We ran r²SCAN molecular dynamics on one impact of a neutral 25 eV Ar atom on CH3-terminated Si(111) (incident along the normal, on a line that passes 1.03 Å from H 2.3 Å above the top and 1.30 Å from H 2.3 Å above the top, slab at 0 K, depths below the host's highest atom, negative above it) (remark: one trajectory, not a mean) and found that its distance from the projectile to its nearest atom (at 41 fs) is 2.49 Å, its distance from the projectile to its nearest atom (at 49.2 fs) is 2.45 Å, its distance from the projectile to its nearest atom (at 84.9 fs) is 2.42 Å, its distance from the projectile to its nearest atom (at 110.8 fs) is 1.97 Å, its distance from the projectile to its nearest atom (at 135.3 fs) is 2.38 Å and its distance from the projectile to its nearest atom (at 294.5 fs) is 2.35 Å.

We ran RPBE on PBEsol geometries on W-site Ir at an edge dislocation with b ∥ ⟨100⟩ in W (wolfram) (Im-3m) (Burgers vector ⟨100⟩, line along ⟨011⟩, glide plane (011), one defect per 8.9 Å of line) (remark: the same calculation in r2SCAN missed its lab check) and found that its binding energy to the dislocation (positive if they attract) is 1.89 eV.

We ran DD-PBE0 + transition-state theory with r²SCAN prefactors on interstitial H in amorphous In-W-O with an In/W atomic ratio of 14/1 (156-atom sample no. 6) (remark: a learned potential made the glass; the activation energy is too high, to judge by measurements on In-Ga-Zn oxides) and found that its activation energy of the defect's diffusivity (charge +1, 100 to 400 °C) is 1.43 eV and its log10 of the diffusivity's Arrhenius prefactor in cm²/s (charge +1, 100 to 400 °C) is -1.6.

When an O atom (bonded to 2 In and 2 Ga; to 3 Ga without the defect; 2.54 Å from the defect) at interstitial H (charge -1; as a hydroxyl; nearest metals Ga at 2.3 Å, Zn at 2.5 Å, In at 2.6 Å, Ga at 3.1 Å and In at 3.1 Å) in amorphous mixed oxide of indium, gallium and zinc in the atomic proportions 2:3:1 is calculated with r2SCAN (remark: not checked against measurements; a learned potential made the glass; metals trap two of the electrons, and in HSE06 such forms are almost never as stable as charge +1; includes a lasting rearrangement of the glass; without the cell's charged background, about 0.2 eV higher per unit of positive charge; with the core hole its sign may differ), the initial-state O 1s binding-energy shift (relative to its element's mean in the defect-free film) is -0.13 eV and the initial-state O 1s binding-energy shift (relative to the same atom without the defect) is -0.88 eV.

We ran ωB97M-V//ωB97X-D3(BJ) on the gas-phase ligand exchange SiH(CH3)3 + SiH4 → SiH2(CH3)2 + SiH3CH3 (remark: not checked against measurements) and found that its reaction enthalpy at 298 K is 4.7 kJ/mol, its Gibbs energy of reaction at 100 °C and 1 bar is -1.5 kJ/mol, its Gibbs energy of reaction at 200 °C and 1 bar is -3.2 kJ/mol, its Gibbs energy of reaction at 300 °C and 1 bar is -4.8 kJ/mol and its Gibbs energy of reaction at 400 °C and 1 bar is -6.5 kJ/mol.

When tetragonal P42/nmc ZrO2 with Nd substituting 6.25% of the cation sites and charge-compensating vacancies on 1.56% of the O sites (clamped to the polar phase's (001) plane at 0% biaxial strain, in its own lowest orientation, one quasi-random Zr30Nd2O63 cell) is calculated with r²SCAN+rVV10, the effective coordination number of Nd is 7.8, the mean bond length of Nd is 2.395 Å, the effective coordination number of Zr is 6.3, the mean bond length of Zr is 2.144 Å, the effective coordination number of O is 3.2 and the mean bond length of O is 2.154 Å.

When a single F adatom on bare GaAs(110) is calculated with transition-state theory on PBEsol with r²SCAN+rVV10's prefactor (remark: the same calculation in r2SCAN+rVV10 missed its lab check on barriers), the rate per path of hopping in the second easiest direction (25 °C) is 9.8e-10 s⁻¹, the rate per path of hopping in the second easiest direction (100 °C) is 2.5e-05 s⁻¹, the rate per path of hopping in the second easiest direction (250 °C) is 2.7 s⁻¹ and the rate per path of hopping in the second easiest direction (400 °C) is 1600 s⁻¹.

When an H atom (of a hydroxyl; nearest O at 1.041 and 1.46 Å; its O has Ga at 1.92 Å (which has 4 O), In at 2.24 Å (5 O), In at 2.27 Å (6 O)) at interstitial H (charge -1; as a hydroxyl; nearest metals Ga at 2.3 Å, Zn at 2.5 Å, In at 2.6 Å, In at 2.8 Å and Zn at 2.8 Å) in amorphous mixed oxide of indium, gallium and zinc in the atomic proportions 3:1:2 is calculated with HSE06 on r²SCAN geometries (remark: such values missed their lab check, which had only other elements; a learned potential made the glass; it may ionize in a larger cell; metals trap two of the electrons, and in HSE06 such forms are almost never as stable as charge +1), the quadrupole coupling C_Q of ²H is 0.116 MHz and the field-gradient asymmetry η is 0.09.

When the first intermediate in the aqueous cleavage of the Si-Si bond of Si(OH)F-Si on an edge of a ten-atom cage cut from silicon and capped with H, as on a (100) face (a cluster model of silicon) by HF2⁻ with NH4⁺ (3 further explicit waters, etchant at 1 mol/L, its parts already together, associative path; at this point: adduct) is calculated with B3LYP-D4/C-PCM, the Si-Si distance (bond to the leaving group) is 2.360 Å.

We ran r2SCAN on vacancy-mediated migration of Pd in HfC (hafnium(IV) carbide) (Fm-3m) (on Hf's site, paired with a vacancy of Hf, rich limits set by the pure elements or spontaneous vacancies, ignoring other compounds) (remark: this method missed its lab check; a lower path may be missing; diffusion in real samples may be far faster) and found that its activation energy of diffusion with equilibrium vacancies (Hf-rich) is 11.95 eV and its activation energy of diffusion with equilibrium vacancies (C-rich) is 10.51 eV.

We ran PBEsol ΔSCF on r²SCAN+rVV10 geometries on an O atom (in a molecule with no bond to the surface; bonded to C) of intact adsorbed benzaldehyde on Ru(0001) surface with a monolayer of hydrogen adsorbed at fcc hollow sites (coverage 0.99 per nm²) (remark: its lab check passed, but had no case like this; a charge-transfer final state, so the main line may lie higher) and found that its core-level O 1s binding energy (from the Fermi level, calibrated to one measured line) is 530.61 eV.

When tetragonal P42/nmc Hf0.5Zr0.5O2 with Tm substituting 6.25% of the cation sites and charge-compensating vacancies on 1.56% of the O sites (stress-free, one quasi-random Hf15Zr15Tm2O63 cell) is calculated with LDA (remark: not checked against measurements), the shortest edge of the pseudocubic cell is 5.029 Å, the middle edge of the pseudocubic cell is 5.038 Å and the longest edge of the pseudocubic cell is 5.087 Å.

When an O atom (bonded to 1 In, 1 Ga and 2 Zn at 1.90 to 2.15 Å) in amorphous In-Ga-Zn oxide (In:Ga:Zn = 1:3:2) (defect-free, quenched sample 6) is calculated with r²SCAN with semicore states (remark: such values missed their lab check; a learned potential made the glass), the quadrupole coupling C_Q of ¹⁷O is 3.26 MHz.

We ran r²SCAN+rVV10 on a neutral Bi atom on Si's site in clean Si(001)-(2×1) surface, εxx = εyy = +3.0% (2.51 nm² cell) (remark: a bare dimer is flat rather than buckled in some state; on this stretched face a flat dimer may be lower; the reference has a trapped carrier, so it depends on that one's depth) and found that its mean length of the Bi atom's bonds to the host (in the second atomic layer) is 2.71 Å, its mean length of the Bi atom's bonds to the host (in the third atomic layer (between the dimer rows)) is 2.70 Å, its mean length of the Bi atom's bonds to the host (in the fourth atomic layer (between the dimer rows)) is 2.69 Å, its mean length of the Bi atom's bonds to the host (in the sixth atomic layer) is 2.65 Å and its mean length of the Bi atom's bonds to the host (in the ninth atomic layer) is 2.65 Å.

We ran r²SCAN on HSE06 geometries on the complex formed by a Li-for-Al substitution and a N-site vacancy in wurtzite aluminium nitride (P63mc) (charge -2, spin 1/2, about Cs symmetry, nucleus: N with 4 Al at 1.88 to 1.90 Å, 1.9 Å from the atom with the most spin) and found that its net spin on the atom (in its Voronoi cell) is 0.035 electrons.

When an Au-for-Pb substitution in PbZrO3 (lead(II) zirconate) (Pbam) (on the 4h site with 8 O neighbours at a mean 2.73 Å) is calculated with G0W0 from r²SCAN + r²SCAN relaxation energies (remark: spin-orbit coupling matters here, and is left out; less sure for a partly filled d or f shell; the host's gap is unsure; not converged with the cell's size; not checked against measurements), the transition level above valence band (+1/-1) is 1.23 eV and the transition level above valence band (-1/-3) is 2.79 eV.

When the gas-phase dissociation Co(CF3)(CO)3 → Co(CO)3 + CF3 is calculated with r²SCAN-D4//ωB97X-D3(BJ) (remark: not checked against measurements; the double hybrid and the other functionals disagree; a ground state's spin is unsure), the bond dissociation energy at 0 K is 1.98 eV.

We ran G0W0 from r²SCAN + r²SCAN+rVV10 relaxation energies on a C-for-Zn substitution in sphalerite zinc telluride (remark: spin-orbit coupling matters here, and is left out; not converged with the cell's size; not checked against measurements) and found that its transition level above valence band (+1/0) is 0.69 eV.

When a Cd-for-In substitution in ordered In0.5Al0.5P (P-4m2) is calculated with r2SCAN, the distance from the Cd atom to its nearest neighbour, P (charge 0) is 2.53 Å, the displacement of the Cd atom from the lattice site (charge 0) is 0.05 Å, the distance from the Cd atom to its nearest neighbour, P (charge -1) is 2.55 Å and the displacement of the Cd atom from the lattice site (charge -1) is 0.01 Å.

We ran HSE06 on r²SCAN geometries on a Ga atom (bonded to 4 O; 2.89 Å from the defect) at an O vacancy holding one H (charge -1; as H on metal; the missing O was bonded to 1 In, 1 Ga and 1 Zn; nearest metals Ga at 1.6 Å, In at 1.9 Å, Zn at 1.9 Å, Ga at 3.2 Å and In at 3.5 Å) in amorphous InGaZnO4 (cooled at 3 K/ps) (remark: such values missed their lab check; a learned potential made the glass; metals trap two of the electrons, and in HSE06 such forms are almost never as stable as charge +1; includes a lasting rearrangement of the glass) and found that its quadrupole coupling C_Q of ⁷¹Ga is 11.7 MHz.

When an O atom (bonded to 2 Ga and 1 Zn; 2.66 Å from the defect) at interstitial H (charge -1; as a hydroxyl; nearest metals Ga at 2.5 Å, Zn at 2.7 Å, Ga at 2.8 Å, Zn at 2.9 Å and In at 2.9 Å) in amorphous In-Ga-Zn oxide (In:Ga:Zn = 1:3:6) is calculated with HSE06 on r²SCAN geometries (remark: such values missed their lab check; a learned potential made the glass; metals trap two of the electrons, and in HSE06 such forms are almost never as stable as charge +1; includes a lasting rearrangement of the glass), the quadrupole coupling C_Q of ¹⁷O is 6.69 MHz.

We ran r2SCAN on an In atom (bonded to 6 O; 3.50 Å from the defect) at an O vacancy (charge 0; the missing O was bonded to 4 In; nearest metals In at 1.9 Å, In at 2.3 Å, In at 2.5 Å, In at 2.7 Å and Zn at 3.1 Å) in amorphous In-Zn oxide (In:Zn = 5:1) (remark: not checked against measurements; a learned potential made the glass; it may ionize in a larger cell; with the core hole its sign may differ) and found that its initial-state In 1s binding-energy shift (relative to its element's mean in the defect-free film) is 0.63 eV and its initial-state In 1s binding-energy shift (relative to the same atom without the defect) is 0.06 eV.

When interstitial P in RhSi (Pnma) (another low site, P takes a site of Si and pushes that atom out, P next to 6 Rh and 1 Si, host Si displaced off the lattice sites, 0.21 Å from the nearest ideal Si site) is calculated with r2SCAN (remark: not checked against measurements; the lowest interstitial has a host atom off its site, which may take a high barrier to reach), the relative energy (above r2SCAN's most stable site, which has P next to 6 Rh and 2 Si, host Si displaced off the lattice sites; without zero-point energy) is 0.14 eV.

When the removal of one surface atom as Rh(g) on Rh(100) slab, initially bare, with H surface coverage of 3.5 atoms per square nanometre (1.15 nm² cell) is calculated with rev-vdW-DF2//r²SCAN+rVV10 (remark: not checked against measurements; an upper bound), the removal energy (at the easiest site found, with any ligands taken from the surface) is 6.83 eV.